Calculated properties

According to vdW-DF2, SnGe<sub>4</sub>Si<sub>7</sub> in P3m1 (+3% (0001) biaxial strain, out-of-plane dimension fixed) has an energy relative to the unstrained cell of 17.75 meV/atom and a mean in-plane stress, positive in tension of 3.761 GPa.

According to MACE-MPA-0 (machine-learned potential), AlSiSb in P3m1 (+3% (11-20) biaxial strain, out-of-plane dimension fixed) has an energy relative to the unstrained cell of 19.25 meV/atom and a mean in-plane stress, positive in tension of 3.590 GPa.

According to SevenNet-l3i5 (machine-learned potential), alpha-Bi2O3 in P21/c (-2% uniaxial strain along [100]) has an energy relative to the unstrained cell of 1.159 meV/atom and a uniaxial stress, positive in tension of -1.083 GPa.

At the MACE-MPA-0 (machine-learned potential) level, In<sub>2</sub>MnZnF<sub>6</sub> in Fm-3m (-2% uniaxial deformation along [110]) shows an energy relative to the unstrained cell of 1.446 meV/atom and a uniaxial stress, positive in tension of -1.495 GPa.

At the PET-OMAD-S (machine-learned potential) level, PdAu in R-3m (+3% (11-20) biaxial strain, out-of-plane dimension fixed) shows an energy relative to the unstrained cell of 31.84 meV/atom and a mean in-plane stress, positive in tension of 9.982 GPa.

At the DFT-PBEsol level, LuBiO<sub>4</sub> in P2<sub>1</sub>/c (+1% [001] uniaxial strain, lateral dimensions fixed) shows an energy relative to the unstrained cell of 0.865 meV/atom and a uniaxial stress, positive in tension of 2.119 GPa.

According to PET-MAD-S 1.6 (machine-learned potential), La<sub>3</sub>CuZrS<sub>7</sub> in P6<sub>3</sub> (biaxial ε<sub>∥</sub> = -2.4%, (10-10) plane) (remark: doubtful) has an energy relative to the unstrained cell of 6.044 meV/atom and a mean in-plane stress, positive in tension of -1.655 GPa.

According to DFT (r2SCAN), Sr<sub>2</sub>PtNiO<sub>6</sub> in R-3 (biaxial ε<sub>∥</sub> = -1.5%, (11-20) plane) has an energy relative to the unstrained cell of 4.204 meV/atom and a mean in-plane stress, positive in tension of -3.715 GPa.

At the SevenNet-0 (machine-learned potential) level, Y2FeAu in P4/mmm (+0.75% biaxial strain in the (001) plane) shows an energy relative to the unstrained cell of 0.427 meV/atom and a mean in-plane stress, positive in tension of 0.393 GPa.

According to PET-OMat-S (machine-learned potential), RuTi2O6 in P312 (+0.75% biaxial strain in the (0001) plane) has an energy relative to the unstrained cell of 1.142 meV/atom and a mean in-plane stress, positive in tension of 2.305 GPa.

According to PET-OMat-S (machine-learned potential), FePt<sub>2</sub>Ni in P4/mmm (biaxial ε<sub>∥</sub> = -1.5%, (001) plane) has an energy relative to the unstrained cell of 1.100 meV/atom and a mean in-plane stress, positive in tension of -0.469 GPa.

At the DFT-PBEsol level, tetragonal SiS<sub>2</sub> (+1.2% shear deformation between [110] and [001]) shows an energy relative to the unstrained cell of 0.313 meV/atom and a shear stress of 0.386 GPa.

According to rigid-ion Morse (force field), SrSiO3 in Pm-3m (-0.5% biaxial strain in the (001) plane) has an energy relative to the unstrained cell of 0.258 meV/atom and a mean in-plane stress, positive in tension of -0.796 GPa.

At the rVV10 level, WMo<sub>2</sub>Te<sub>6</sub> in C2/m (+2.4% (001) biaxial strain, out-of-plane dimension fixed) shows an energy relative to the unstrained cell of 7.786 meV/atom and a mean in-plane stress, positive in tension of 1.810 GPa.

At the MACE-MPA-0 (machine-learned potential) level, PdCo<sub>3</sub>SiGe<sub>3</sub> in Cm (-2.4% (100) biaxial strain, out-of-plane dimension fixed) shows an energy relative to the unstrained cell of 17.85 meV/atom and a mean in-plane stress, positive in tension of -9.402 GPa.

At the SCAN+rVV10 level, ZrSn<sub>3</sub>Se<sub>8</sub> in P-3m1 (+1.12% shear deformation between [11-20] and [0001]) shows an energy relative to the unstrained cell of 0.120 meV/atom and a shear stress of 0.129 GPa.

According to MACE-MPA-0 (machine-learned potential), AgHF<sub>2</sub> in P6<sub>3</sub>/mmc (biaxial ε<sub>∥</sub> = +2.4%, (0001) plane) has an energy relative to the unstrained cell of 1.326 meV/atom and a mean in-plane stress, positive in tension of 0.598 GPa.

According to SevenNet-l3i5 (machine-learned potential), SrTaO3 in I4/mcm (+1.5% uniaxial strain along [110]) has an energy relative to the unstrained cell of 2.464 meV/atom and a uniaxial stress, positive in tension of 3.907 GPa.

According to PET-MAD-S 1.6+D3(BJ) (machine-learned potential), Li<sub>7</sub>TaO<sub>6</sub> in R3 (biaxial ε<sub>∥</sub> = -0.5%, (10-10) plane) has an energy relative to the unstrained cell of 0.259 meV/atom and a mean in-plane stress, positive in tension of -1.005 GPa.

According to MACE-MPA-0 (machine-learned potential), V<sub>4</sub>Pd<sub>4</sub>AgAu<sub>3</sub> in C2 (biaxial ε<sub>∥</sub> = -0.5%, (001) plane) has an energy relative to the unstrained cell of 0.319 meV/atom and a mean in-plane stress, positive in tension of -0.679 GPa.

At the PBEsol+U level, cubic TiS<sub>2</sub> (-2.4% uniaxial deformation along [001]) shows an energy relative to the unstrained cell of 2.062 meV/atom and a uniaxial stress, positive in tension of -1.365 GPa.

At the DFT (r2SCAN) level, SnGe<sub>3</sub>Si<sub>6</sub> in Imm2 (+1.5% shear deformation between [001] and [010]) shows an energy relative to the unstrained cell of 1.061 meV/atom and a shear stress of 1.026 GPa.

According to rev-vdW-DF2, GeSbTe3 in R3m (+3% biaxial strain in the (0001) plane) (remark: doubtful) has an energy relative to the unstrained cell of 8.066 meV/atom.

According to MACE-MPA-0 (machine-learned potential), Zr<sub>3</sub>Ti<sub>3</sub>GaBi<sub>2</sub> in P-62m (biaxial ε<sub>∥</sub> = +0.8%, (0001) plane) has an energy relative to the unstrained cell of 1.647 meV/atom and a mean in-plane stress, positive in tension of 1.569 GPa.

At the DFT (LDA) level, rhombohedral graphite (C) in R-3m (+2.4% uniaxial strain along [1-100], other dimensions held) shows an energy relative to the unstrained cell of 16.24 meV/atom and a uniaxial stress, positive in tension of 24.80 GPa.

According to r2SCAN+D3(BJ), cinnabar (HgS) (biaxial ε<sub>∥</sub> = -1.5%, (11-20) plane) has an energy relative to the unstrained cell of 1.941 meV/atom and a mean in-plane stress, positive in tension of -0.836 GPa.

According to r2SCAN+D3(BJ)+SOC, Hf2Ge in I4/mcm (+3% uniaxial strain along [110], other dimensions held) (remark: doubtful) has an energy relative to the unstrained cell of 13.45 meV/atom.

According to PET-OMAD-S (machine-learned potential), CsZnP in P-6m2 (-1.6% uniaxial deformation along [1-100]) has an energy relative to the unstrained cell of 1.930 meV/atom and a uniaxial stress, positive in tension of -1.447 GPa.

According to DFT-PBEsol, Ruddlesden-Popper Ba<sub>2</sub>ZrO<sub>4</sub> in I4/mmm (+4.5% shear deformation between [001] and [100]) has an energy relative to the unstrained cell of 4.709 meV/atom and a shear stress of 2.009 GPa.

According to GFN1-xTB (tight binding), Si<sub>4</sub>GeSn<sub>3</sub> in P3m1 (biaxial ε<sub>∥</sub> = -0.8%, (0001) plane) has an energy relative to the unstrained cell of 1.204 meV/atom and a mean in-plane stress, positive in tension of -0.870 GPa.

According to DFT (r2SCAN), InGaPSb in R3m (-1.5% uniaxial deformation along [11-20]) has an energy relative to the unstrained cell of 1.581 meV/atom and a uniaxial stress, positive in tension of -1.208 GPa.

At the DFT (r2SCAN) level, InGaSSe in Pmn2<sub>1</sub> (+2% (001) biaxial strain, out-of-plane dimension fixed) shows an energy relative to the unstrained cell of 3.118 meV/atom and a mean in-plane stress, positive in tension of 1.108 GPa.